Calculated properties

[r²SCAN+rVV10] tetragonal ScRhCu2 in No. 123: heat of formation = -0.48 eV/atom
[r2SCAN] trigonal Hg5S4Te in No. 156: average volume per atom = 27.8 Å^3/atom
[PBEsol] K2NiF4-type Ca2SiO4, -1% (100) biaxial strain: calculated minimum direct band gap = 5.087 eV
[HSE06] Ti5Te in Cmmm: Debye temperature from elastic wave velocities = 402.8 K
[r2SCAN] triclinic MgZrPbO5 in No. 2: low-frequency dielectric constant = 24.5
[PET-OMAD-S (machine-learned potential)] cubic Sc2PdAg in No. 225: heat of formation = -0.60 eV/atom
[SCAN0] high-pressure clinoenstatite (MgSiO3) in C2/c, -2.25% biaxial strain in the (001) plane, other dimensions held: calculated energy gap = 8.04 eV [experiment: unstrained MgSiO3 (enstatite, Pbca): band gap 8.8 eV (300 K, normal-incidence specular reflectance)]
[PET-MAD-S 1.6 (machine-learned potential)] monoclinic Ag2ZnSiO4 in No. 7, -1.5% (001) biaxial strain: E(ε) − E(0) = 1.696 meV atom⁻¹, avg. in-plane stress (+ = tension) = -1.350 GPa
[PBEsol] tetragonal Sr2TiNbO6 in No. 87, +3% [110] uniaxial strain: electronic density of states near the Fermi level (within about 0.2 eV) = 0.215 states/eV per atom, E(ε) − E(0) = 9.207 meV atom⁻¹, σ (uniaxial, tension positive) = 7.710 GPa
[PBEsol] chalcopyrite MgGeAs2, pressure: 4.5 GPa: average volume per atom = 22.9 Å^3/atom
[MACE-MPA-0 (machine-learned potential)] orthorhombic Y2RuNiZn in No. 44, -1% (001) biaxial strain: lowest optical phonon frequency at Γ (imaginary shown as negative) = 92.07 cm^-1
[PBEsol+DMFT] NbN in I41md: largest long-lived d-shell local moment in the paramagnetic state = 0.000 Bohr magnetons, maximum short-time (τ = 0) d-shell moment = 1.572 Bohr magnetons
[GW (G0W0@PBEsol)] monoclinic Sr2KTl3O4 in No. 8: calculated energy gap = 2.26 eV
[PET-OMat-S (machine-learned potential)] orthorhombic Co4Ni in No. 71, +1.2% (100) biaxial strain (remark: without LO-TO splitting): top zone-centre optical mode = 232 cm^-1
[rev-vdW-DF2] cubic GaAg3 in No. 221: heat of formation = 0.00 eV/atom
[PBEsol] BaLaCoO4 in I4mm: heat of formation = -2.41 eV/atom
[r²SCAN+D3(BJ)] orthorhombic Sb4Se3 in No. 62, pressure: 1 GPa: lowest optical phonon frequency at Γ (imaginary shown as negative) = 17.66 cm^-1
[PET-OMAD-S (machine-learned potential)] tetragonal V2MoAu in No. 123: elastic stiffness c44 = 78.68 GPa, polycrystalline Poisson's ratio ν (Hill average) = 0.333, vL (polycrystal) = 5.158 km/s, isotropic aggregate VS = 2.580 km/s, Debye temperature from elastic wave velocities = 353.5 K
[HSE06] monoclinic Cd2HgSe3 in No. 9, biaxially strained by +1.5% in the (001) plane, cell otherwise fixed: calculated minimum direct band gap = 0.832 eV, E(ε) − E(0) = 4.173 meV atom⁻¹, avg. in-plane stress (+ = tension) = 1.620 GPa
[r2SCAN] tetragonal TiIrNiZn in No. 119 (remark: doubtful): intraband plasma frequency ωp (E ∥ c) = 7.408 eV, bulk resistivity × MFP, c direction = 5.348 10⁻¹⁶ Ω m²
[HSE06] trigonal LiRuF6 in No. 149, +2% (11-20) biaxial strain: maximum atom-resolved spin moment = 1.894 Bohr magnetons, E(ε) − E(0) = 1.748 meV atom⁻¹, avg. in-plane stress (+ = tension) = 1.082 GPa
[SCAN+rVV10] IrTeS2 in C2/m: electronic density of states near the Fermi level (within about 0.4 eV) = 0.260 states/eV per atom
[LDA] HgWO4 in I41/a (remark: doubtful: it includes the strain energy of another functional's geometry): heat of formation = -1.76 eV/atom [experiment: HgWO4 (C2/c): formation enthalpy -937 kJ/mol (298 K)]
[HSE06] tetragonal Ga2PN in No. 123, -2.4% (001) biaxial strain: electronic density of states near the Fermi level (within about 0.2 eV) = 0.229 states/eV per atom, average Fermi velocity = 6.895 10⁵ m/s, E(ε) − E(0) = 15.29 meV atom⁻¹, avg. in-plane stress (+ = tension) = -8.141 GPa
[HSE06+BSE] Sr2BiSbO6 in R-3: binding energy of the lowest zero-momentum exciton = 0.462 eV, spectral position of the lowest-energy bright exciton = 3.575 eV, refractive index at 589 nm including excitonic effects = 2.304
[r2SCAN] tetragonal WMoSi2 in No. 99: cell length a = 3.174 Å, c lattice constant = 5.541 Å, density ρ = 9.996 g cm⁻³, ⟨dNN⟩ = 2.570 Å
[SevenNet-0 (machine-learned potential)] LiCu2SbS4 in I-42m: lowest optical phonon frequency at Γ (imaginary shown as negative) = 68.71 cm^-1
[BLYP] trigonal MgZn3Se4 in No. 156: effective mass of electrons = 0.10 m_0
[LDA] tetragonal CaPdGa2Ge in No. 107: electronic density of states near the Fermi level (within about 0.2 eV) = 0.320 states/eV per atom
[PBEsol] tetragonal Li2Al2SiGe in No. 115: average volume per atom = 17.3 Å^3/atom
[CHGNet 0.3.0 (machine-learned potential)] trigonal BaMnWO6 in No. 149: average volume per atom = 15.1 Å^3/atom
[r²SCAN+D3(BJ)] ZrHfN2 in Pmmn: heat of formation = -2.00 eV/atom